SrYPd4In2 in P-6m2, (10-10) surface, ending in SrPd2 over YPd2 and, on the other side, ending in 2 In over YPd2 by DFT-r2SCAN -> average surface energy 1.15 J/m^2, mean direction-averaged surface stress (tensile positive) 0.9 N/m
(011̄) AgBSe₂ surface in P1̄, No. 2, Se-terminated, with B and Ag beneath by r²SCAN+rVV10 -> change in distance of the outermost Se atoms from the slab midplane on relaxation 0.02 angstrom
SrAg₂S₂ (strontium silver sulfide) in P3̄m1, No. 164, (0001) facet, Ag-terminated, with S beneath by DFT-r2SCAN -> γ_surf 0.4 J/m^2
CaAg₂O₄ (calcium silver oxide) in I4₁/a, No. 88, chlorine replacing oxygen by r²SCAN with HSE06 band edges (remark: further charges may be stable) -> unpaired-electron count n_unp at a net charge of +1 0.00, unpaired-electron count n_unp at a net charge of 0 1
monoclinic ZrO₂ in P2₁/c, No. 14, carbon–chlorine complex (C_{O}–Cl_{O}) by DFT-HSE06 (remark: a level of C_O–Cl_O may be missing) -> metastable charge-state transition level (6+/5+) referenced to the VBM 2.10 eV, metastable charge-state transition level (6+/5+) under the CBM 3.10 eV, metastable charge-state transition level (5+/4+) referenced to the VBM 2.45 eV, metastable charge-state transition level (5+/4+) under the CBM 2.76 eV, metastable charge-state transition level (3+/2+) referenced to the VBM 2.90 eV, metastable charge-state transition level (3+/2+) under the CBM 2.31 eV
alpha-SnO in P4/nmm, N on O's site next to N on O's site by DFT-HSE06 -> Eb (energy cost of separating the pair) for Fermi energy at the valence band edge -0.30 eV, Eb (energy cost of separating the pair) for Fermi energy at mid-gap -0.30 eV, Eb (energy cost of separating the pair) for Fermi energy at the conduction band edge -0.30 eV, Eb (energy cost of separating the pair) for neutral pair from neutral constituents -0.30 eV
tetragonal MoZnSr₂O₆, nitrogen replacing oxygen, Wyckoff position 4e at (0, 0, 0.26) by DFT-HSE06 -> charge-state transition level (3+/2+) referenced to the VBM 1.30 eV, charge-state transition level (3+/2+) under the CBM 2.34 eV
SrIr₂P₂ (strontium iridium phosphide) in P3₂21, No. 154, (101̄1) facet, terminated by half a layer of SrIr, with P beneath by DFT-r2SCAN -> E_vac − EF 3.7 eV
W₂BaTeO₉ in P2₁, No. 4, antimony replacing tellurium by r²SCAN with HSE06 band edges (remark: further charges may be stable) -> charge-state transition level (+/−) referenced to the VBM 1.72 eV, charge-state transition level (+/−) under the CBM 2.89 eV
(112̄0) intermetallic Er₆MnBi₂ surface in P6̄2m, No. 189, Er-terminated, with 2 Er beneath by r²SCAN+rVV10 -> E_vac − EF 3.1 eV
NiS₂ (nickel sulfide) in R3̄m, No. 166 by r²SCAN+rVV10 -> ΔEf -0.3 eV per atom [experiment: NiS2 (phase not stated): formation enthalpy = -140 kJ/mol (298 K, from rhombic sulfur)]
tetragonal perovskite TiBaO₃, chromium interstitial by r²SCAN with HSE06 band edges (remark: further charges may be stable; By its imaginary polar vibration the perfect crystal would distort at 0 K, and these numbers are for the undistorted form) -> unpaired-electron count n_unp at a net charge of +6 0.00, unpaired-electron count n_unp at a net charge of +5 1, unpaired-electron count n_unp at a net charge of +4 2, unpaired-electron count n_unp at a net charge of +3 3, unpaired-electron count n_unp at a net charge of +2 4
CaRh₂Ge₂ (calcium rhodium germanide) in I4/mmm, No. 139, (103) facet, Rh-terminated, with Ge beneath by DFT-r2SCAN -> change in distance of the outermost Rh atoms from the slab midplane on relaxation -0.28 angstrom
double perovskite NbInSr₂O₆ in P2₁/c, No. 14, lanthanum replacing strontium by r²SCAN with HSE06 band edges (remark: further charges may be stable) -> charge-state transition level (+/0) referenced to the VBM 4.39 eV, charge-state transition level (+/0) under the CBM 0.89 eV
BaPdS₂O₈ in C2/m, No. 12, fluorine replacing oxygen, 4i site at (0.36, 0, 0.03), under the growth conditions most favorable for the defect by r²SCAN with HSE06 band edges -> defect formation energy of the +1 charge state for EF at the valence band edge -0.76 eV, defect formation energy of the 0 charge state for EF at the valence band edge 1.39 eV, defect formation energy of the -1 charge state for EF at the valence band edge 3.61 eV
MgBe₂S₃ (magnesium beryllium sulfide) in Cc, No. 9, (010) facet, MgBeS-terminated, with S beneath, from the bulk band edges by DFT-HSE06 -> E_vac − E_VBM 6.7 eV